DFT results

LDA run on hexagonal GeSb4Te7 (P-3m1), +1% biaxial strain in the (0001) plane finished: cell volume per atom = 31 Å^3/atom
MACE-MPA-0 (machine-learned potential) run on Co1 O6 Sr2 V1 (P4/mmm) finished: cell volume per atom = 12 Å^3/atom